Ni3Si (trinickel silicide) (Pm-3m, cubic), sulfur trapped by the nickel vacancy, S coordination: 11 Ni + 1 Si, one Si atom shifted from Si site to Ni site; PBEsol on rescaled r²SCAN geometries (remark: not checked against measurements; the small cell strains the interstitial, raising its energy); binding energy of interstitial sulfur to the vacancy excluding ZPE (positive for attraction) 3.64 eV; trapping energy of interstitial sulfur at the vacancy (positive if trapping is favourable, including r2SCAN zero-point energy) 3.67 eV